First-principles data

B2 EuCd was studied in r²SCAN, where its mean Bader effective charge QB of Eu equals 1.12 e and its mean Bader effective charge QB of Cd equals -1.12 e.
NaTlTcF6 [P-31c] was studied in HSE, where its computed E_gap equals 4.30 eV.
Within r2SCAN+rVV10, the 237Np Mössbauer spectrum of Rb3NpSb2Te6 [C2/m] is found to have a δ(Np) relative to NpAl2 of 23 mm/s.
Ba2PrRuO6 [C2/m] was studied in r²SCAN, where its 2p orbital population per O atom (occupied states) equals 5.0 and its occupied O 2p band center relative to the valence band maximum equals -2.39 eV.